Simulation summary

tetragonal BeCdSn₂As₄ [#82]; DFT-PBEsol; bulk modulus: 60 GPa
cubic CsLiSeO₄ [#216]; DFT-PBEsol; bulk modulus: 36 GPa